DFT results

Hf2S8TaZr (space group #10), Bi-on-Hf substitution (site 1 of 2), 1 in 4 by rev-vdW-DF2 (remark: doubtful: it includes the strain energy of another functional's geometry) => ΔE_sub 5.58 eV
Al3Ir2La (110) surface (space group #63), 18.5 Å film by N12 (remark: doubtful: it includes the strain energy of another functional's geometry) => surface energy γ 1.90 J/m^2
HgMgSe3Zn (space group #156), neutral F interstitial defect, 24-atom cell, from the pure elements by DFT (LDA) => E_f -2.97 eV
Al2Mn (space group #70), neutral vacant Al site, 24-atom cell by hybrid DFT (HSE06) => average DOS within approximately ±0.4 eV of the Fermi level 0.435 states/eV per atom, degree of spin polarisation around EF -40.04 %, net spin magnetization integrated over the cell 24.7 μ_B, maximum site-projected spin moment 3.724 μ_B
In4Pt (101) surface (space group #125), 8.5 Å film by DFT-PBEsol => vacuum work function 4.23 eV
PbS2, (010)-cut slab, about 10 Å thick by DFT (LDA) => computed band gap 0.59 eV
NiPt3Se8 (space group #166), P-on-Se substitution (next to 3 Pt), 1 in 32 by r2SCAN+D3(BJ) => average DOS within approximately ±0.4 eV of the Fermi level 0.230 states/eV per atom
Sc4Zr (space group I4/m), (110) surface, 10.1 Å film by HISS (remark: doubtful: it includes the strain energy of another functional's geometry) => surface energy γ 1.33 J/m^2
Au3BaTl3 (space group #59) by DFT (r2SCAN) => computed band gap 0.00 eV
Cs4TeSSe4 (space group Cm) by MACE-MPA-0 (machine-learned potential) => bulk modulus B0 12 GPa
Co2Fe8Si (space group #12) by DFT-PBEsol => frequency of the lowest Γ-point optical mode (negative values denote imaginary frequencies) 145.5 cm^-1
AgIrSc2 (110) surface (space group #225), 4.6 Å film by DFT (r2SCAN) => average DOS within approximately ±0.2 eV of the Fermi level 0.836 states/eV per atom
Ca4H14Mg3 (space group #157), neutral Mg-on-Ca antisite (site 2 of 2), 63-atom cell by DD-r2SCANH => computed largest spacing between adjacent energy levels near the Fermi level 5.215 eV, computed gap between the highest occupied and lowest unoccupied levels 5.215 eV
AsF6HK2 (space group #1), neutral vacant F site (site 4 of 6), 30-atom cell, from the pure elements by DFT-PBEsol => E_f 5.28 eV
AlB2-type MgB2 (space group P6/mmm), Zr substituting for Mg, 1 in 24 by hybrid DFT (HSE06) => ΔE_sub -2.64 eV
MgCd2ZnS4 (space group R3m), neutral Cd vacancy (site 1 of 2), 32-atom cell, from the pure elements by optB88-vdW (remark: doubtful: it includes the strain energy of another functional's geometry) => E_f 3.72 eV
AgBSe2, neutral vacant Se site (4-fold site) in a sheet, 32-atom cell by HSE12 => computed largest spacing between adjacent energy levels near the Fermi level 2.163 eV, computed gap between the highest occupied and lowest unoccupied levels 2.163 eV
Mn2Pt5Zn, (100) film, about 8 Å thick ({110} on the underlying cubic axes), with Cr for the outermost Mn by DFT (r2SCAN) => average DOS within approximately ±0.2 eV of the Fermi level 0.785 states/eV per atom, degree of spin polarisation around EF 24.05 %, maximum site-projected spin moment 4.135 μ_B
S3Sb2 (space group #2), two-dimensional crystal, 1 layer by rVV10 => hole eff. mass (directional harmonic avg.) 1.016 m₀
Ag3Au4In2 (100) surface (space group #12), 8.8 Å film by DFT-PBEsol => vacuum work function 4.33 eV
Ca3La2 (space group #166), neutral vacant Ca site (next to 9 Ca and 3 La), 35-atom cell by HSE12s => average DOS within approximately ±0.4 eV of the Fermi level 1.101 states/eV per atom
NbRh4Al5 (space group P4/mmm) by hybrid DFT (HSE06) (remark: doubtful: it includes the strain energy of another functional's geometry) => formation enthalpy -1.16 eV atom⁻¹
CY (space group #12), neutral H interstitial defect, 24-atom cell, C-rich by DFT (r2SCAN) => E_f -1.18 eV
Al2Y8Zn (space group #2), Sr-on-Y substitution (next to 2 Al, 10 Y and 1 Zn), 1 in 24 by PET-OMAD-S (machine-learned potential) => ΔE_sub 0.58 eV
Si4Y3Zn2 (110) surface (space group #12), 11.3 Å film by r2SCAN+D3(BJ) => average DOS within approximately ±0.2 eV of the Fermi level 0.393 states/eV per atom
AlGa3InN5 (space group #160), neutral In-on-Ga antisite (site 3 of 3), 40-atom cell, from the pure elements by r2SCAN+D3(BJ) (remark: doubtful: it includes the strain energy of another functional's geometry) => E_f 1.47 eV
In3IrRh2 (space group #65) by HSE12s => average DOS within approximately ±0.4 eV of the Fermi level 0.263 states/eV per atom
N8Sc3Ti5 (space group #166) by SevenNet-0 (machine-learned potential) => C44 142.8 GPa, maximum phonon frequency at Γ (simulation cell) 566.2 cm^-1, isotropic Poisson ratio (VRH) 0.292, vL (polycrystal) 8.982 km s⁻¹, transverse sound velocity vt of the polycrystalline aggregate 4.866 km s⁻¹, Debye temperature from elastic wave velocities 743.4 K
ZnCuW2S8 (space group C2) by r2SCAN+rVV10 => calculated density 4.947 g/cm3, average nearest-neighbor distance 2.255 Å, lattice parameter along the a axis 7.465 Å, length of lattice vector b 16.19 Å, c 5.483 Å, interaxial angle β in the conventional cell 130.3 °
Hf3Ir12Sc (space group #123), neutral vacant Ir site (site 1 of 5), 32-atom cell by r2SCAN+D3(BJ)-ATM => average DOS within approximately ±0.4 eV of the Fermi level 0.774 states/eV per atom
gamma′-Co4N, Cd-on-Co substitution (12-fold site), 1 in 32 by DFT (r2SCAN) => lattice parameter along the a axis 3.718 Å, average bond length at the dopant site (12 nearest neighbors) 2.726 Å, relative change in volume per atom 1.006 %
HfSe8SnTa2 (space group #10), neutral native Ta interstitial, 36-atom cell, from the pure elements by PET-MAD-S 1.6 (machine-learned potential) (remark: doubtful: it includes the strain energy of another functional's geometry) => E_f -0.24 eV